## Bi2BaO6 [P-31m]
r2SCAN, an upper bound results
depth of the polar well: 0.0 meV per atom
barrier to reversing the polarisation: 0.0 meV per atom

## Bi2BaO4 [C2/m]
r2SCAN, an upper bound results
depth of the polar well: 0.0 meV per atom
barrier to reversing the polarisation: 0.0 meV per atom

## BiBa2SbO6 [R-3]
r2SCAN, an upper bound results
depth of the polar well: 0.0 meV per atom
barrier to reversing the polarisation: 0.0 meV per atom